Computed values

According to HSE06, Mo2W4VTa in P-4m2 has a density of electronic states g(E) within roughly 0.4 eV on either side of the Fermi level of 0.361 states/eV per atom.
At the PBEsol level, an iron substitutional on nickel in Ni3Ta in Pm-3n (1 in 24) shows a density of electronic states g(E) within roughly 0.4 eV on either side of the Fermi level of 0.862 states/eV per atom, a degree of spin polarisation around EF of -8.36 %, a cell spin magnetic moment of 3.213 μB and a maximum local spin moment of 2.211 μB.
At the TM level, a rhodium substitutional on copper in L12 Cu3Au in Pm-3m (16.7% Rh) shows a density of electronic states g(E) within roughly 0.4 eV on either side of the Fermi level of 0.452 states/eV per atom.
According to PBEsol, a neutral cobalt monovacancy (site 1 of 3) in PdCo7 in P-6m2 (24-atom cell) has a density of electronic states g(E) within roughly 0.4 eV on either side of the Fermi level of 0.961 states/eV per atom, a degree of spin polarisation around EF of -58.39 %, a cell spin magnetic moment of 34.07 μB and a maximum local spin moment of 1.764 μB.
According to PBEsol, a neutral tin monovacancy in SnY2C in R-3m (28-atom cell) has a density of electronic states g(E) within roughly 0.4 eV on either side of the Fermi level of 0.396 states/eV per atom.
At the PBEsol level, CdAl5Fe in Ama2 shows a density of electronic states g(E) within roughly 0.4 eV on either side of the Fermi level of 0.342 states/eV per atom and an energy relative to the composition-weighted average of FeAl6 and FeCd6 in their Cmcm forms of 45.20 meV/atom.
According to HSE06+D3(BJ), Sn2Ti2TaSe10 in P3m1 has a density of electronic states g(E) within roughly 0.4 eV on either side of the Fermi level of 0.218 states/eV per atom.
According to PBEsol, InB4Sb5 in Cm has a density of electronic states g(E) within roughly 0.4 eV on either side of the Fermi level of 0.147 states/eV per atom.
According to r2SCAN+SOC, CaLa2CSn in P4/mmm has a density of electronic states g(E) within roughly 0.4 eV on either side of the Fermi level of 0.280 states/eV per atom.
According to PBEsol, a neutral niobium monovacancy (site 4 of 5) in WNb11 in Immm (36-atom cell) has a density of electronic states g(E) within roughly 0.4 eV on either side of the Fermi level of 1.242 states/eV per atom.
According to N12, Zr2S in P-3m1 has a density of electronic states g(E) within roughly 0.4 eV on either side of the Fermi level of 0.549 states/eV per atom.
According to vdW-DF-cx, a neutral Zn vacancy (5-fold site) in CaCu2Zn2 in I4/mmm (30-atom cell) has a density of electronic states g(E) within roughly 0.4 eV on either side of the Fermi level of 0.431 states/eV per atom.
At the r2SCAN level, an oxygen substitutional on sulfur (next to 2 Cu and 2 Ge) in copper germanium sulfide in Imm2 (1 in 15) shows a density of electronic states g(E) within roughly 0.4 eV on either side of the Fermi level of 0.125 states/eV per atom.
At the r2SCAN level, a neutral Ga-on-Zn antisite in ScZnGa5 in P4/mmm (28-atom cell) shows a density of electronic states g(E) within roughly 0.4 eV on either side of the Fermi level of 0.342 states/eV per atom.
According to r2SCAN-L, NiBa2Si3 in P-62m has a density of electronic states g(E) within roughly 0.4 eV on either side of the Fermi level of 0.364 states/eV per atom.
At the PBEsol level, a sulfur substitutional on oxygen in Al2Zr3O in P4_132 (1 in 4) shows a density of electronic states g(E) within roughly 0.4 eV on either side of the Fermi level of 0.503 states/eV per atom.